At the r2SCAN+rVV10 level, P12Se88 glass (remark: a learned potential made the glass) shows a density (d) of 4.005 g/cc, an elastic modulus (E) of 12.411 GPa, a mean coordination number of 2.123, a mean bond length ⟨d⟩ of 2.330 Å and a formation energy E_f of 0.070 eV/atom.
At the r2SCAN+rVV10 level, 38.3Al2O3-31.6SiO2-12Li2O-18ZnO glass (mol%) (remark: a learned potential made the glass) shows a density (d) of 3.006 g/cc, an elastic modulus (E) of 104.331 GPa, an avg. CN of cations of 4.171, a mean bond length ⟨d⟩ of 1.815 Å and a formation energy E_f of -2.902 eV/atom.
At the r2SCAN level, Fe85B5Co5P5 glass (remark: a learned potential made the glass; some cells are partly ordered) shows a mass per unit volume of 7.45 g/cc.
According to r2SCAN, Mo78Hf22 glass (remark: a learned potential made the glass) has a density (d) of 10.940 g/cc, a mean coordination number of 12.847, a mean bond length ⟨d⟩ of 2.946 Å and a formation energy E_f of 0.221 eV/atom.
According to r2SCAN+rVV10, 57.3SiO2-20.8CaO-17.7ZrO2-4.2B2O3 glass (mol%) (remark: a learned potential made the glass) has a mass per unit volume of 2.94 g/cc.
At the r2SCAN+rVV10 level, 44ZnO-30.4GeO2-20.9WO3-4.7Ga2O3 glass (mol%) (remark: a learned potential made the glass) shows a mass per unit volume of 5.40 g/cc.
According to r2SCAN+rVV10, 70.1HfO2-29.9Sc2O3 glass (mol%) (remark: a learned potential made the glass) has a mass per unit volume of 7.22 g/cc.
At the r2SCAN+rVV10 level, 43.4Al2O3-45TiO2-11.6Sc2O3 glass (mol%) (remark: a learned potential made the glass) shows a mass per unit volume of 3.51 g/cc.